First-principles data

Q: What does r2SCAN give for Sc4Nb2Ga3C3 in C2/c?
A: The barycentre of the filled part of the Ga 4p band referenced to the Fermi energy is -2.20 eV, the per-atom electron population of the occupied C(2p) states is 3.3 and the barycentre of the filled part of the C 2p band referenced to the Fermi energy is -3.05 eV.

Task: estimate the r2SCAN+rVV10 result for La6Ge2SiTe3 in C2/m.
Answer: barycentre of the filled part of the Te 5p band referenced to the Fermi energy -2.90 eV

Q: What does r2SCAN+rVV10 give for Hg2CrTa2Se6 in C2/m?
A: The barycentre of the filled part of the Se 4p band referenced to the Fermi energy is -3.72 eV.

Task: estimate the r2SCAN result for Sn4As3P in P4/mmm.
Answer: barycentre of the filled part of the As 4p band referenced to the Fermi energy -3.31 eV, per-atom electron population of the occupied P(3p) states 3.7 and barycentre of the filled part of the P 3p band referenced to the Fermi energy -3.24 eV

Q: What does r2SCAN give for La₂FeCoGe₂C in Cm?
A: The barycentre of the filled part of the Co 3d band referenced to the Fermi energy is -2.40 eV, the per-atom electron population of the occupied Ge(4s) states is 1.4, the barycentre of the filled part of the Ge 4s band referenced to the Fermi energy is -8.76 eV, the per-atom electron population of the occupied Ge(4p) states is 3.0, the barycentre of the filled part of the Ge 4p band referenced to the Fermi energy is -2.66 eV and the per-atom electron population of the occupied C(2p) states is 3.2.

Q: What does r2SCAN give for NiGe₃P₄ in I4̄2m?
A: The barycentre of the filled part of the P 3p band referenced to the Fermi energy is -4.88 eV.

Q: What does r2SCAN+rVV10 give for La₈Sb₄AsSe₃ in R3̄m?
A: The barycentre of the filled part of the Sb 5p band referenced to the Fermi energy is -2.28 eV, the per-atom electron population of the occupied As(4s) states is 1.5, the barycentre of the filled part of the As 4s band referenced to the Fermi energy is -10.55 eV, the per-atom electron population of the occupied As(4p) states is 3.8, the barycentre of the filled part of the As 4p band referenced to the Fermi energy is -2.59 eV and the per-atom electron population of the occupied Se(4p) states is 4.5.

Task: estimate the r2SCAN+rVV10 result for SrNpAs₂ in R3̄m.
Answer: barycentre of the filled part of the As 4p band referenced to the Fermi energy -1.46 eV